When WMoN$_2$ (P6$_3$/mmc) is calculated with r2SCAN, the density of states within about 0.2 eV of the Fermi level is 0.328 states/eV per atom. We ran revTPSS on ZrTaC$_2$ (R$\bar{3}$m) (+4.5% shear deformation between [1$\bar{1}$00] and [0001]) and found that its density of states within about 0.2 eV of the Fermi level is 0.282 states/eV per atom, its mean Fermi velocity is 7.206 10⁵ m/s, its energy relative to the unstrained cell is 18.22 meV/atom and its shear stress is 10.87 GPa.